| Crystal | Symmetry | Case | Method | Remark | Result |
|---|---|---|---|---|---|
| LaNdNi₄Ge₂Sb₂ | Imma | - | DFT (PBEsol) | - | ρ_calc 8.464 g/cc; average nearest-neighbor distance ⟨d_NN⟩ 2.589 Å; cell length a 6.011 Å; b-axis length 6.013 Å; c-axis lattice parameter 19.68 Å; mean separation ⟨d⟩ between lanthanum and its 17 closest neighbors 3.269 Å |
| Ti3MoC4 | R-3m | (11-20) surface, 7.6 Å film | r2SCAN meta-GGA | - | average nearest-neighbor distance ⟨d_NN⟩ 2.069 Å; film thickness (nucleus to nucleus) 6.185 Å; minimum nearest-neighbour distance 1.987 Å |
| Cu₂NiGeS₄ | Fmm2 | - | DFT (PBEsol) | - | cell length a 7.297 Å; b-axis length 7.309 Å; c-axis lattice parameter 10.33 Å; ρ_calc 4.660 g/cc; average nearest-neighbor distance ⟨d_NN⟩ 2.208 Å; mean separation ⟨d⟩ between nickel and its 4 closest neighbors 2.179 Å |
| yttrium copper arsenide YCu₄As₂ | P4₂/mnm | (100) face, 3.7 Å film | r2SCAN meta-GGA | - | surface energy per unit area 1.17 J/m^2 |
| cobalt silicide Co₅Si₃ | P6₃/mcm | - | PBEsol+DMFT | - | largest paramagnetic-state d-shell local moment at long times 0.375 Bohr magnetons; maximum equal-time d-shell moment 1.407 Bohr magnetons |
| B₅SbAs₄ | R3m | - | DFT (PBEsol) | - | calculated band gap E_g 0.56 eV |
| Zr₃CN₂ | P6̄m2 | - | HSE12s | - | density of states within about 0.4 eV of the Fermi energy 0.215 states/eV per atom |
| rubidium potassium gold phosphide RbKAuP | Ama2 | - | r2SCAN meta-GGA | - | cell length a 6.316 Å; b-axis length 7.502 Å; c-axis lattice parameter 10.04 Å |
| PtGeS₂Se | C2/m | neutral Ge_Se defect, 30-atom cell, from the pure elements | DFT-LDA | doubtful: it includes the strain energy of another functional's geometry | formation energy E_f 1.50 eV |
| intermetallic PdZnIn₄ | P4/mmm | (101) face, 3.7 Å film | r2SCAN meta-GGA | - | surface energy per unit area 0.65 J/m^2 |
| indium aluminum antimonide InAl₂Sb₃ | C2 | (100) face, 6.7 Å film | HSE12 | - | calculated smallest valence-to-conduction band gap at the same k-point 0.839 eV |
| intermetallic MoCo₂ | - | (001)-cut slab, about 8 Å thick ({0001} on the underlying hexagonal axes) | HISS | doubtful | workfunction 4.82 eV |
| intermetallic NiAg₃In₆ | P3m1 | neutral V_Ag defect (site 3 of 3), 30-atom cell, from the pure elements | WC | doubtful: it includes the strain energy of another functional's geometry | formation energy E_f 0.00 eV |
| cobalt platinum silicide Co₂PtSi₂ | P4/mbm | (100) face, 9.9 Å film | r2SCAN meta-GGA | - | calculated band gap E_g 0.00 eV |
| niobium telluride Nb₅Te₄ | I4/m | I_Te defect, 1 in 12 | r2SCAN meta-GGA | doubtful: the cells may differ in a second way, such as a distortion that only some of them made, so their differences needn't come from the stated change | energy of substitution 0.31 eV |
| intermetallic Ir₃Sn₄ | R3̄m | - | HSE06 hybrid DFT | doubtful: it includes the strain energy of another functional's geometry | formation energy -0.31 eV per atom |
| intermetallic BaNiGa₃ | I4mm | (100) face, 11.0 Å film | GAM | - | workfunction 3.22 eV |
| V2Ir3Al | P4/mmm | - | r2SCAN meta-GGA | - | density of states within about 0.2 eV of the Fermi energy 0.744 states/eV per atom |
| lanthanum copper silicide La₂Cu₃Si | P6₃/mmc | (101̄0) face, 14.3 Å film | DFT (PBEsol) | - | calculated band gap E_g 0.00 eV |
| Ca₂HFBrCl | I2₁2₁2₁ | - | rVV10 | - | electron effective mass 0.62 m_e |
| Sr₂Zn₂BiAsF₂ | Imma | - | HSE06 hybrid DFT | - | mean separation ⟨d⟩ between arsenic and its 4 closest neighbors 2.583 Å |
| Rb₄SSe | P4/mmm | (101) face, 13.5 Å film | HSE06 hybrid DFT | - | calculated smallest valence-to-conduction band gap at the same k-point 2.538 eV |
| Ba2In2O5 | Pmm2 | Cd substituting for In (6-fold site), 25% Cd | r2SCAN meta-GGA | - | cell length a 4.098 Å; b-axis length 8.792 Å; c-axis lattice parameter 4.214 Å; average distance from the dopant site to its 6 nearest neighbors 2.228 Å; change in average atomic volume 0.454 % |
| CdAlAsSe | R3m | (112̄0) face, 8.2 Å film | PET-OMAD-S (machine-learned potential) | - | surface energy per unit area 0.51 J/m^2 |